Simulation summary

Calculations on Al(NMe2)3 adsorbed on bare W(110) (intact molecule, surface coverage 0.88 nm^-2) with r2SCAN+rVV10 (remark: this method missed its lab check; counts from the monomer, though the vapour can be largely dimers) yield an adsorption energy (negative if bound) of -3.80 eV.

With RPBE-D3//r2SCAN+rVV10, we obtain for Hf(NMe2)4 adsorbed on fluorinated monoclinic HfO2(001), with 7.6 bridging F per nm² (intact molecule, surface coverage 0.95 nm^-2) (remark: not checked against measurements; one of several forms of this termination; the surface is metastable, as it has a lower form) an adsorption energy (negative if bound) of -2.67 eV.

With ωB97M-V//r2SCAN+rVV10, we obtain for EtSH adsorbed on bare Si0.5Ge0.5(100), with buckled dimers (p(2×2)) (intact molecule, surface coverage 0.82 nm^-2) (remark: the same calculation in r2SCAN+rVV10 missed its lab check; one random arrangement of the alloy) an adsorption energy (negative if bound) of -1.41 eV.

Calculations on atomic Cl adsorbed on bare rutile GeO2(110) (coverage 0.93 per nm²) with rev-vdW-DF2//r2SCAN+rVV10 (remark: not checked against measurements; depends on the slab's thickness) yield an adsorption energy (negative if bound) of -1.20 eV and an E<sub>ad</sub> referenced to 0.5 Cl<sub>2</sub> of 0.21 eV.

Calculations on C<sub>2</sub>H<sub>6</sub> on a-Si<sub>3</sub>N<sub>4</sub> with 4.3 NH<sub>2</sub> and 4.3 NH per nm² (intact molecule, surface coverage 0.86 nm^-2) with r2SCAN+rVV10 (remark: not checked against measurements; one small patch, and a learned potential made the glass; the surface is metastable, as it has a lower form) yield an adsorption energy (negative if bound) of -0.31 eV.

Calculations on Ir(EtCp)(cod) adsorbed on Ir(211) (cod: 1,5-cyclooctadiene) with r2SCAN+rVV10//rev-vdW-DF2 (remark: the same calculation in rev-vdW-DF2 missed its lab check) yield an adsorption energy E<sub>ads</sub> (negative = bound) of -5.14 eV and an energy of formation from Ir(s), CH<sub>4</sub>(g) and H<sub>2</sub>(g) of 12.13 eV.

Calculations on HF adsorbate on the (101) surface of α-cristobalite SiO<sub>2</sub> bearing 2.4 Me3SiO– and 2.4 OH groups per nm² (intact molecule, surface coverage 0.61 nm^-2) with ωB97M-V//r2SCAN+rVV10 (remark: not checked against measurements; one of several forms of this termination) yield an adsorption energy (negative if bound) of -0.61 eV.

With optB88-vdW//rev-vdW-DF2, we obtain for the CO adsorbate on the Al/Ni-terminated NiAl(110) facet (remark: the same calculation in rev-vdW-DF2 missed its lab check) an adsorption energy E<sub>ads</sub> (negative = bound) of -1.23 eV and an energy of formation from CH<sub>4</sub>(g), H<sub>2</sub>O(g) and H<sub>2</sub>(g) of 1.40 eV.

Calculations on N2 adsorbed on Ru(0001), with a full layer of H in fcc hollows (coverage 0.99 per nm², intact) with vdW-DF2 (remark: not checked against measurements) yield an adsorption energy (negative if bound) of -0.10 eV.

With HSE06-D3//r2SCAN+rVV10, we obtain for NF3 adsorbed on Ge(100)-(2×1), with one Cl on each dimer atom (coverage 0.78 per nm², intact) (remark: not checked against measurements; at best metastable, as a reacted form is lower in r2SCAN+rVV10) an adsorption energy (negative if bound) of -0.11 eV.

With HSE06-D3//r2SCAN+rVV10, we obtain for SiHCl3 adsorbed on hydroxylated anatase TiO2(001), with 4.7 terminal OH per nm² (coverage 0.78 per nm², intact) (remark: not checked against measurements; distant slab atoms move, so it may depend on the cell's size; the real surface's reconstruction is left out) an adsorption energy (negative if bound) of -0.92 eV.

Calculations on H2Se adsorbed on Si(111), with one H on each top Si atom (coverage 0.87 per nm², intact) with RPBE-D3//r2SCAN+rVV10 (remark: not checked against measurements) yield an adsorption energy (negative if bound) of -0.15 eV.

Calculations on MoO<sub>2</sub>Cl_ad on the Si termination of tetragonal MoSi<sub>2</sub>(112) already bearing O adatoms at an areal density of 12.1 nm⁻² (slab area 1.24 × 10⁻¹⁴ cm² per cell) with optB88-vdW//rev-vdW-DF2 (remark: the same calculation in rev-vdW-DF2 missed its lab check on clean surfaces; the surface itself rearranges; the layer rearranges into a higher form than its reference, and a lower one may exist; the layer has a lower arrangement that the search missed; may include a further rebuilding of the surface) yield an adsorption energy E<sub>ads</sub> (negative = bound) of -1.85 eV and a coverage-induced change in adsorption energy from the clean surface (positive if weaker) of 2.90 eV.

Calculations on 1,3-butadiene adsorbed on hydroxylated α-Al2O3(0001), with 15.3 bridging OH per nm² (intact molecule, surface coverage 0.73 nm^-2) with r2SCAN+rVV10 (remark: not checked against measurements) yield an adsorption energy (negative if bound) of -0.48 eV.

Calculations on IF<sub>5</sub>(ads) on clean Cu(111) (intact molecule, surface coverage 1.14 nm^-2) with rev-vdW-DF2 (remark: the same calculation in r2SCAN+rVV10 missed its lab check; partly dissociated, with a bond stretched by over 18%) yield an adsorption energy (negative if bound) of -2.34 eV.

Calculations on the Al(CH3CH(CH2)CH3)2Cl surface species on the Al-terminated (110) facet of γ-phase TiAl with rev-vdW-DF2 (remark: this method missed its lab check; some starts fell apart, so it may be short-lived) yield an adsorption energy E<sub>ads</sub> (negative = bound) of -1.53 eV and a ΔE<sub>form</sub> (ref. Al(s), CH<sub>4</sub>(g), HCl(g), H<sub>2</sub>(g)) of 2.48 eV.